First-principles data

rhombohedral B1 Tb2 (R-3m); PBEsol; D_calc: 7.815 g/cc; nearest-neighbor distance averaged over all atoms: 2.535 Å; lattice parameter along the a axis: 3.674 Å; length of lattice vector c: 17.92 Å; mean bond length between the Tb site and its 3 nearest neighbours: 2.535 Å